Calculated properties

zinc-blende InP (F-43m), O on P's site next to interstitial H, charge +1, spin 1/2, about C3v symmetry, nucleus: In with 1 O at 2.39 Å, 3 P at 2.52 to 2.55 Å and 1 H at 2.70 Å, 2.7 Å from the atom with the most spin, mean of 3 alike
functional: HSE06 hybrid DFT
remark: this charge is never the stable one; the isotropic part lacks core polarization
¹¹⁵In hyperfine A-tensor eigenvalue with the smallest absolute value: 16.8 MHz
A(¹¹⁵In) principal value (second largest in magnitude): 18.1 MHz
¹¹⁵In HFC tensor principal value of greatest magnitude: 48.5 MHz

cubic In2O3, N_{O}–Mg_{In} complex, charge +2, spin 1, on the In site with 6 O at a mean 2.19 Å, about C1 symmetry, nucleus: In with 5 O at 2.07 to 2.19 Å, 3.07 Å from the atom with the most spin
functional: HSE06 hybrid DFT
remark: the isotropic part lacks core polarization
¹¹⁵In hyperfine A-tensor eigenvalue with the smallest absolute value: -8.59 MHz
A(¹¹⁵In) principal value (second largest in magnitude): -10.2 MHz
¹¹⁵In HFC tensor principal value of greatest magnitude: -10.5 MHz